First-principles data

free-standing (011) slab of polar orthorhombic (Pca21) ZrO2 with 8 cation layers, polar c axis, 2 O replaced with F (2 F per O) on each face of a 38 Å² surface cell; one-shot HSE06 on r²SCAN+rVV10 orbitals and geometries (remark: not checked against measurements; includes the effect of the field from its faces' net charge; the bare film is only metastable; it may have no barrier to the lower form; only metastable); oxygen-to-fluorine substitution energy of the bare film per O replaced by 2 F (reactant HF, byproduct H2O, negative if favorable) -2.289 eV
free-standing (011) slab of polar orthorhombic (Pca21) HfO2 with 8 cation layers, 1 O²⁻ relocated to the positive face from the negative face for every 74 Å², 1 by 2 surface cell, polar direction parallel to c; one-shot HSE06 on r²SCAN+rVV10 orbitals and geometries (remark: not checked against measurements; the bare film is only metastable); reaction energy per pair of charges placed on the surfaces, relative to the clean slab (negative if favourable) -1.267 eV; ionisation energy change ΔIE from the bare film (bulk band-edge reference, two-face average) 0.19 eV
free-standing (001) slab of polar orthorhombic (Pca21) Hf0.5Zr0.5O2 with 3 cation layers, P along c, Hf and Zr ordered on alternate planes, 1×2 in-plane supercell, transfer of 1 O²⁻ per 53 Å² from the negative side to the positive side; r²SCAN+rVV10 (remark: not checked against measurements; the bare film is only metastable; it may have no barrier to the lower form; only metastable); reaction energy per pair of charges placed on the surfaces, relative to the clean slab (negative if favourable) -1.963 eV; ionisation energy change ΔIE from the bare film (bulk band-edge reference, two-face average) 0.62 eV